{"compound": "*SiH2I2 → *SiHI2 + *H over Cu(111)", "method": "optB88-vdW//rev-vdW-DF2", "remark": "the same calculation in rev-vdW-DF2 missed its lab check; the barrier may be far too high, as the path may not begin at the reactant's lowest pose; it probably has a faster way to split; only an estimate, as no saddle converged; a reactant or product has no intact minimum", "TS energy vs. gas-phase reactant [eV]": -1.38}
{"compound": "aqueous Hf–N bond cleavage by H2O in Hf(OH)3-NHHf(OH)3 (oxidized Hf nitride surface cluster)", "system": "3 extra explicit H2O, pure water, hydrolysis reaction", "method": "LC-ωPBE-D3(BJ)/SMD//B3LYP-D4", "remark": "this method missed its lab check; the metal has fewer neighbors than in many solids, so may react far more easily than its film; the metal may hold too few waters; ωB97M-V's barriers on metals are below measured ones; forms with a further bridge, which can be much lower, were left out", "ΔG‡ at 25 °C (maximum rise in G from the reactants or any prior minimum) [kJ/mol]": 51.1, "lg(k/s⁻¹) per bond from Eyring theory in pure H2O at 25 °C": 3.8}